Simulation summary

crystal & case & theory & remark & a-axis soft-mode frequency [cm-1] & soft-mode frequency along the b axis [cm-1] & frequency of the c-polarised soft phonon [cm-1] & fraction of the a-axis ionic permittivity due to the soft mode & Δε_soft/ε_ion along b & c-axis soft-mode contribution normalized to the c-axis ionic dielectric constant \\
\hline
NaCl-type SrO–BaO superlattice with (110) orientation & 3 and 1 cation planes in turn, stress-free, space group Pmmm, pseudocubic axes a ≤ b & PBEsol & the same calculation in r2SCAN+rVV10 missed its lab check & 61 & 61 & 136 & 0.33 & 0.33 & 0.74 \\
TiO2:Ca (rutile, 2 Ca_Ti + 2 V_O in 8 f.u.) & lowest arrangement found, stress-free, space group Amm2, the ideal rutile cell's axes a ≤ b & LDA & the same calculation in r2SCAN+rVV10 missed its lab check; the rutile cell is probably only metastable; the rutile cell is partly reconstructed; its symmetry isn't settled; undoped rutile TiO2 comes out much too soft & 257 & 257 & 147 & 0.21 & 0.21 & 0.28 \\